DFT results

Q: What does r2SCAN give for La8Ir3Au3N [R-3m]?
A: The reflectivity for light of wavelength 450 nm is 36 %, the reflectivity for light of wavelength 550 nm is 33 %, the reflectivity for light of wavelength 633 nm is 47 % and the reflectivity for light of wavelength 650 nm is 49 %.

Q: What does r2SCAN give for HoAgPb [P6_3mc]?
A: The average interband ε₂ between 800 and 2500 nm is 16.

Q: What does r²SCAN+rVV10 give for Cs2SrGeBr6 [Fm-3m]?
A: The principal EFG component Vzz at the Cs site is 0.00 ×10²¹ V/m², the principal EFG component Vzz at the Sr site is 0.00 ×10²¹ V/m², the principal EFG component Vzz at the Ge site is 0.00 ×10²¹ V/m², the principal EFG component Vzz at the Br site is 15.6 ×10²¹ V/m², the (Vxx − Vyy)/Vzz at the Br site is 0.00 and the magnitude of CQ(Br) is 116 MHz.

Task: estimate the r2SCAN result for CrMn4Co10Si5 [R-3m].
Answer: mean atoms-in-molecules (AIM) basin volume for Cr 9.2 Å³, mean atoms-in-molecules (AIM) basin volume for Mn 9.5 Å³, mean atoms-in-molecules (AIM) basin volume for Co 11.2 Å³ and mean atoms-in-molecules (AIM) basin volume for Si 11.7 Å³

Q: What does r2SCAN give for KGeH3 [P21/m]?
A: The conduction-band effective mass along the bc-plane normal is 0.38 m0, the electron effective mass along b is 0.68 m0 and the conduction-band effective mass along c is 1.4 m0.

Task: estimate the r2SCAN result for Sc6Sn2O [P-3m1].
Answer: distance between the nearest scandium and oxygen atoms 2.24 Å and distance between the nearest scandium and tin atoms 3.15 Å

Q: What does r2SCAN give for Cs5IO6 [C2/m]?
A: The distance between the nearest iodine and oxygen atoms is 1.91 Å and the distance between the nearest cesium and oxygen atoms is 2.90 Å.

Task: estimate the r2SCAN result for MgNiGe2 [Cmcm].
Answer: width of the hyperbolic region 0.00 eV and average interband ε₂ between 800 and 2500 nm 41

Q: What does r2SCAN give for MoAlSi [Fdd2]?
A: The mean atoms-in-molecules (AIM) basin volume for Mo is 19.0 Å³, the mean atoms-in-molecules (AIM) basin volume for Al is 6.5 Å³ and the mean atoms-in-molecules (AIM) basin volume for Si is 17.1 Å³.

Q: What does r²SCAN+U give for Li4FeIrO6 [C2]?
A: The mh* along b is 3.0 m0 and the effective mass of holes at 2° to the a-axis is 4.6 m0.

Task: estimate the r2SCAN result for TaRh4In3 [P4/mmm].
Answer: distance between the nearest tantalum and rhodium atoms 2.73 Å and distance between the nearest rhodium and indium atoms 2.77 Å

Q: What does HSE06 give for AlSiCN [P3m1]?
A: The calculated direct band gap is 5.37 eV and the calculated band gap including spin-orbit coupling is 4.41 eV.

Task: estimate the r2SCAN result for Ba2Mn2PuN6 [R-3m].
Answer: per-atom electron population of the occupied Ba(5p) states 5.9, occupied Ba 5p band center relative to the Fermi level -12.97 eV, per-atom electron population of the occupied Mn(3d) states 5.2, occupied Mn 3d band center relative to the Fermi level -4.00 eV, per-atom electron population of the occupied Pu(6d) states 1.8 and occupied Pu 6d band center relative to the Fermi level -3.92 eV

Q: What does r²SCAN+U give for Ba2FeO4 [I4/mmm]?
A: The color coordinate L* is 52, the CIE a* is 1, the colour coordinate b* is -1 and the C* (CIELAB color) is 2.

Q: What does HSE06 give for CsK2BP2 [C2/c]?
A: The calculated direct band gap is 2.83 eV and the calculated band gap including spin-orbit coupling is 2.39 eV.

Task: estimate the r²SCAN+rVV10 result for AuPuI6 [P-1].
Answer: CB effective mass mn* within the layers 0.56 m0, me* (DOS) 1.9 m0, effective density of states at the conduction band edge at 300 K 6.3e+19 cm^-3, splitting between the lowest CB and the next like-spin CB 0.18 eV, hole effective mass mh* 5.1 m0 and mh* (∥ layers) 4.6 m0